DFT results

At the DFT-r2SCAN level, rhombohedral Hg$_3$Al$_2$S$_6$ [R3] shows a conduction-band effective mass of 0.22 m₀.
At the mBJ level, tetragonal GeSiO$_4$ [I-4m2] shows a conduction-band effective mass of 0.44 m₀.
According to DFT-PBEsol, orthorhombic ScNbO$_4$ [Cmmm] (+2.4% shear strain between [100] and [001]) has a conduction-band effective mass of 0.82 m₀.
According to DFT-PBEsol, TiSi3O8 [P-4m2] (+2% uniaxial strain along [001], other dimensions held) has a conduction-band effective mass of 3.29 m₀.
At the AM05 level, Mg3SeTe2 [P-3m1] shows a conduction-band effective mass of 0.22 m₀.
According to DFT-PBEsol, monoclinic HfZrTi$_2$O$_8$ [C2/m] (-0.5% biaxial strain in the (100) plane) (remark: doubtful) has a conduction-band effective mass of 0.91 m₀.
At the DFT (LDA) level, tetragonal LiBiO$_2$ [P4mm] shows a conduction-band effective mass of 0.69 m₀.
At the DFT-PBEsol level, Si5GeN8 [Pm] shows a conduction-band effective mass of 0.47 m₀.
At the DFT-PBEsol level, monoclinic Mg$_4$CdZnAs$_4$ [Pm] (remark: doubtful) shows a conduction-band effective mass of 0.05 m₀.
At the PBEsol+D3 level, trigonal Sn$_2$GeSe$_6$ [P-31m] shows a conduction-band effective mass of 0.30 m₀.
At the PBE+U level, gamma-HMnO$_2$ (at 8 GPa) shows a conduction-band effective mass of 1.52 m₀.
At the DFT-PBEsol level, orthorhombic Ba$_2$TiSnO$_6$ [Amm2] (+2.4% uniaxial strain along [001]) shows a conduction-band effective mass of 0.47 m₀.